Computed values

La₂RuPt₃Ge₄ (space group P4̄m2, tetragonal); DFT-r2SCAN; interband ε2 (3 eV): 10; interband ε2 (5 eV): 8.5
Y₈PTe₄S₃ (space group R3̄m, rhombohedral); r²SCAN+rVV10; interband ε2 (3 eV): 4.6; interband ε2 (5 eV): 8.1
NbVMn2 (space group P4/mmm); DFT-r2SCAN; interband ε2 (3 eV): 24; interband ε2 (5 eV): 11
ScNi₂Ga₂ (space group I4/mmm, tetragonal); DFT-r2SCAN; interband ε2 (3 eV): 13; interband ε2 (5 eV): 6.8
SmRu₄Sn₆ (space group I4̄2m, tetragonal); DFT-r2SCAN; interband ε2 (3 eV): 18; interband ε2 (5 eV): 11
Mg4Cu2Ga5 (space group P2/m); DFT-r2SCAN; interband ε2 (0.5 eV): 159; interband ε2 (0.75 eV): 72; interband ε2 (1 eV): 53; interband ε2 (1.25 eV): 53; interband ε2 (1.5 eV): 35; interband ε2 (2 eV): 24
HfNi₉Si₂ (space group P4/mmm, tetragonal); DFT-r2SCAN; interband ε2 (3 eV): 13; interband ε2 (5 eV): 8.9
Y₃Pd₄Zn₂ (space group C2/m, monoclinic); DFT-r2SCAN; interband ε2 (3 eV): 10; interband ε2 (5 eV): 5.0